DFT results

- Hf3ZnGa3 (space group C2/m), (001) surface, 12.3 Å film: r²SCAN electron work function 4.2 eV
- tetragonal KHI2 (space group I4/mcm, no. 140), (100) surface plane, 11.8-Å-thick slab: DFT-LDA electron affinity 2.6 eV
- tetragonal In5PAs2Sb2 (space group I-4m2, no. 119), (100) surface plane, 8.8-Å-thick slab: r²SCAN specific surface energy 0.5 J m-2
- rhombohedral Zr2Nb3Fe (space group R-3m, no. 166), Mn-on-Nb substitution (Mn_Nb), substitution level 1/12: BEEF-vdW average DOS within approximately ±0.4 eV of the Fermi level 0.960 states/eV per atom, electron spin polarization in an energy window around EF 1.85 %